First-principles data

compound & symmetry & case & functional & remark & surface energy σ [J/m^2] \\
\hline
Tl2Mn2O7 & Fd-3m & (111) surface & DFT-r2SCAN & - & 1.16 \\
orthorhombic Zr3WRe5(101) surface & Cmcm & - & DFT-r2SCAN & - & 3.06 \\
La3NTe3 & C2/m & (20-1) surface & r2SCAN+rVV10 & - & 0.65 \\
monoclinic TbLu3Fe4Si8(101) surface & Pm & without spin polarization & DFT-r2SCAN & - & 1.82 \\
cubic Sc3Ta3Os8Sn2(210) surface & Pm-3m & - & r2SCAN+rVV10 & - & 3.11 \\
cubic RuTeSe(100) surface & P213 & - & r2SCAN+rVV10 & - & 1.20 \\
CoPdPt2 & P4/mmm & (212) surface & DFT-r2SCAN & - & 1.90 \\
Sc4RuBr6 & Pbam & (010) surface & r2SCAN+rVV10 & - & 0.21 \\
monoclinic Cs6Pb5InBr18(11-1) surface & P21 & - & r2SCAN+rVV10 & perhaps lowered by a distortion & 0.26 \\
orthorhombic Y3Ni2RhAs3(101) surface & Cmcm & without spin polarization & DFT-r2SCAN & - & 1.40 \\
orthorhombic Zn3SbTe2(001) surface & Cmc21 & - & DFT-r2SCAN & - & 0.29 \\
triclinic Sr16Bi8Sc6InRhO48(001) surface & P-1 & - & DFT-r2SCAN & may be polar & 1.18 \\
Ta35WN18 & Cm & (20-1) surface & DFT-r2SCAN & - & 2.73 \\
hexagonal AlSF(11-20) surface & P-6m2 & - & DFT-r2SCAN & - & 0.15 \\
(COTe)(CO2)7 & R3 & (10-14) surface & DFT-r2SCAN & - & 0.03 \\
AgZn2GaSe4 & I-42m & (110) surface & DFT-r2SCAN & - & 0.38 \\
trigonal Ba6AgS5(01-14) surface & P-3m1 & - & DFT-PBEsol & - & 0.34 \\
trigonal Mg12Zn7Al2(0001) surface & P-3 & - & DFT-r2SCAN & - & 0.53 \\
tetragonal Co5Al4Si(111) surface & P4/mmm & - & DFT-r2SCAN & - & 2.33 \\
tetragonal Li3Zn4VS8(110) surface & P-4 & - & DFT-r2SCAN & - & 0.42 \\
orthorhombic W3BC(131) surface & Cmcm & - & DFT-r2SCAN & - & 2.76 \\
BaMo6O12 & R-3 & (0001) surface & DFT-r2SCAN & may be polar & 2.10 \\
IrPtAlSi3 & R3m & (0001) surface & DFT-r2SCAN & - & 1.14 \\
cubic Li2RuAl(110) surface & F-43m & - & DFT-r2SCAN & - & 1.31 \\
orthorhombic Ca2GaSi3(110) surface & Imm2 & - & DFT-r2SCAN & - & 0.81 \\
FeSb8(BF4)7F36 & Pm & (010) surface & r2SCAN+rVV10 & perhaps lowered by a distortion & 0.13 \\
triclinic Lu3Mg2GaGe2O12(-112) surface & P1 & - & DFT-r2SCAN & - & 1.53 \\
tetragonal Ti2Ru4AlSi(100) surface & P4/mmm & - & DFT-r2SCAN & - & 2.58 \\
trigonal ZnAl6SiP8(21-30) surface & P3m1 & - & DFT-r2SCAN & - & 0.92 \\
CsAgTe & R-3 & (11-20) surface & r2SCAN+rVV10 & perhaps lowered by a distortion & 0.29 \\
hexagonal RaPt2(10-11) surface & P6/mmm & - & r2SCAN+rVV10 & - & 1.12 \\
monoclinic Ca7Zn16SiSb16(010) surface & C2/m & - & DFT-r2SCAN & - & 0.50 \\